VI2 (Pnnm) was studied in r²SCAN+U+rVV10 (remark: not an altermagnet), where its transport spin polarization for the optimal current direction equals 0.00 %, its largest altermagnetic band splitting equals 0.00 eV and its average altermagnetic spin splitting equals 0.000 eV. Within r²SCAN, FeGa2N3 (Cmc2_1) (remark: not an altermagnet) is found to have a transport spin polarization for the optimal current direction of 0.00 %, a largest altermagnetic band splitting of 0.00 eV and an average altermagnetic spin splitting of 0.000 eV. Within r²SCAN+U, Ni3Pa2O8 (C2/m) (remark: not an altermagnet) is found to have a transport spin polarization for the optimal current direction of 0.00 %, a largest altermagnetic band splitting of 0.00 eV and an average altermagnetic spin splitting of 0.000 eV. Within r²SCAN, Gd3Y5O12 (P1) (remark: not an altermagnet) is found to have a transport spin polarization for the optimal current direction of 0.00 %, a largest altermagnetic band splitting of 0.00 eV and an average altermagnetic spin splitting of 0.000 eV. Within r²SCAN+U, V5O8 (Cc) (remark: not an altermagnet) is found to have a transport spin polarization for the optimal current direction of 0.00 %, a largest altermagnetic band splitting of 0.00 eV and an average altermagnetic spin splitting of 0.000 eV. Within r²SCAN, Mo3Co2C (P4_132) (remark: not an altermagnet) is found to have a transport spin polarization for the optimal current direction of 0.00 %, a largest altermagnetic band splitting of 0.00 eV and an average altermagnetic spin splitting of 0.000 eV. Within r²SCAN, CrS (C2/c) is found to have a transport spin polarization for the optimal current direction of 0.00 %, a largest altermagnetic band splitting of 0.00 eV, an average altermagnetic spin splitting of 0.000 eV and an energy of the lowest non-altermagnetic order relative to the lowest altermagnetic order of -114.5 meV per magnetic atom. CuCrO4 (Cmcm) was studied in r²SCAN+U, where its transport spin polarization for the optimal current direction equals 0.00 %, its largest altermagnetic band splitting equals 0.00 eV, its average altermagnetic spin splitting equals 0.000 eV and its energy of the lowest non-altermagnetic order relative to the lowest altermagnetic order equals -2.0 meV per magnetic atom. Within r²SCAN, MgMn2CSb (P4/mmm) (remark: not an altermagnet) is found to have a transport spin polarization for the optimal current direction of 0.00 %, a largest altermagnetic band splitting of 0.00 eV and an average altermagnetic spin splitting of 0.000 eV. Y2Mn2Ni (Cmce) was studied in r²SCAN (remark: not an altermagnet), where its transport spin polarization for the optimal current direction equals 0.00 %, its largest altermagnetic band splitting equals 0.00 eV and its average altermagnetic spin splitting equals 0.000 eV. Within r²SCAN, Fe4Al9 (P4/mmm) is found to have a transport spin polarization for the optimal current direction of 16 %, a largest altermagnetic band splitting of 0.49 eV, an average altermagnetic spin splitting of 0.069 eV and an energy of the lowest non-altermagnetic order relative to the lowest altermagnetic order of 60.8 meV per magnetic atom. V3O4 (Fdd2) was studied in r²SCAN, where its transport spin polarization for the optimal current direction equals 14 %, its largest altermagnetic band splitting equals 0.18 eV and its average altermagnetic spin splitting equals 0.023 eV. Within r²SCAN+U, beta-V2O(PO4) (I4_1/amd) (remark: not an altermagnet) is found to have a transport spin polarization for the optimal current direction of 0.00 %, a largest altermagnetic band splitting of 0.00 eV and an average altermagnetic spin splitting of 0.000 eV. Sc2TcO5 (C2/c) was studied in r²SCAN (remark: not an altermagnet), where its transport spin polarization for the optimal current direction equals 0.00 %, its largest altermagnetic band splitting equals 0.00 eV and its average altermagnetic spin splitting equals 0.000 eV. Within r²SCAN+U+rVV10, CuB2O4 (I-42d) (remark: not an altermagnet, but too close in energy to one to be ranked) is found to have a transport spin polarization for the optimal current direction of 0.00 %, a largest altermagnetic band splitting of 0.00 eV and an average altermagnetic spin splitting of 0.000 eV. Within r²SCAN+U, beta-Fe2O(PO4) (I4_1/amd) is found to have a transport spin polarization for the optimal current direction of 95 %, a largest altermagnetic band splitting of 0.94 eV, an average altermagnetic spin splitting of 0.290 eV and an energy of the lowest non-altermagnetic order relative to the lowest altermagnetic order of 25.6 meV per magnetic atom.